PBEsol gives orthorhombic Co5IrMoTa (Amm2) (biaxially strained by +3% in the (001) plane) a calculated E_gap of 0.00 eV. GW (G₀W₀@PBE) gives cubic SrF2 (Fm-3m) a calculated E_gap of 10.18 eV.